Computed values

Crystal & Space group & System & Method & Result \\
\hline
Mg5SeS4 & I4/mmm & (110) surface, ending in Mg5SeS4 over Mg5SeS4 & DFT (r2SCAN) & Δz of surface Se (positive away from the slab center) 0.29 angstrom; Δz of surface S (positive away from the slab center) 0.01 angstrom \\
monoclinic Zn$_4$Ba$_3$Si$_2$ (20$\bar{1}$) surface & C2/m & top layer Zn, then Ba & DFT (r2SCAN) & Δz of surface Zn (positive away from the slab center) 0.02 angstrom \\
SmAsS & Pnma & (001) surface, ending in As over SmS & DFT (r2SCAN) & Δz of surface As (positive away from the slab center) -0.18 angstrom \\
Nb9VO25 & I-4 & (100) surface, ending in O over Nb (out of NbO), O (out of NbO2), half a plane of O, NbO (out of NbO2), O (out of NbO) and O & DFT (r2SCAN) & Δz of surface O (positive away from the slab center) 0.26 angstrom \\
tetragonal Mn$_2$CaP$_2$ (103) surface & I4/mmm & top layer Mn, then P & DFT (r2SCAN) & Δz of surface Mn (positive away from the slab center) 0.07 angstrom \\
NiAs-type CrSb (10$\bar{1}$0) surface & - & top layer Sb, then 2 Cr & DFT (r2SCAN) & Δz of surface Sb (positive away from the slab center) -0.09 angstrom \\
hexagonal Nb$_2$Cs$_3$Cl$_9$ (10$\bar{1}$1) surface & P6$_3$/mmc & top layer Cl, then Cs & r²SCAN+rVV10 & Δz of surface Cl (positive away from the slab center) -0.06 angstrom \\
alpha-NbO2 & I41/a & (100) surface, ending in O over O and Nb & DFT (r2SCAN) & Δz of surface O (positive away from the slab center) -0.18 angstrom \\
tetragonal Ir$_3$Fe (112) surface & I4/mmm & top layer Ir3Fe, then Ir3Fe & DFT (r2SCAN) & Δz of surface Ir (positive away from the slab center) -0.06 angstrom; Δz of surface Fe (positive away from the slab center) 0.00 angstrom \\
trigonal Al$_6$Zr$_{10}$O (10$\bar{1}$1) surface & P$\bar{3}$1m & top layer a half layer of Zr$_2$O, then Al & DFT (r2SCAN) & Δz of surface Zr (positive away from the slab center) -0.37 angstrom; Δz of surface O (positive away from the slab center) -0.37 angstrom \\
orthorhombic AlGa$_2$Ti$_3$ (110) surface & Cmmm & top layer a half layer of Al, then Ti & DFT (r2SCAN) & Δz of surface Al (positive away from the slab center) -0.10 angstrom \\
LaZrNi2Ge2 & P-3m1 & (10-10) surface, ending in NiGe over LaZr & DFT (r2SCAN) & Δz of surface Ni (positive away from the slab center) -0.30 angstrom; Δz of surface Ge (positive away from the slab center) -0.09 angstrom \\